Simulation summary

[r2SCAN meta-GGA] C8HfMo4Ti3 [No. 2], Si atom occupying a C lattice site (site 2 of 3), 1 in 24: D(E) averaged from about 0.4 eV below to about 0.4 eV above E_F = 0.299 states/eV per atom
[MS-B86bl] CaGe2Rh [No. 12], Ru atom occupying a Rh lattice site, 1 in 8: D(E) averaged from about 0.4 eV below to about 0.4 eV above E_F = 0.503 states/eV per atom
[r2SCAN meta-GGA] GaSb2Ti3Zr3 [No. 189], Hf atom occupying a Ti lattice site, 16.7% Hf: D(E) averaged from about 0.4 eV below to about 0.4 eV above E_F = 0.513 states/eV per atom
[r2SCAN meta-GGA] Ta4Se3S3 [Pm]: D(E) averaged from about 0.4 eV below to about 0.4 eV above E_F = 0.397 states/eV per atom, Hill shear modulus = 50.49 GPa, Young's modulus E in the Hill approximation = 125.9 GPa, Poisson's ratio (Hill) = 0.247, longitudinal acoustic velocity (polycrystalline average) = 4.043 km/s, polycrystalline transverse sound velocity = 2.345 km/s